Computed values

Task: estimate the r2SCAN result for Mo5SiB2 (space group I4/mcm) (r2SCAN structure).
Answer: mean Fermi velocity 4.68 ×10⁵ m/s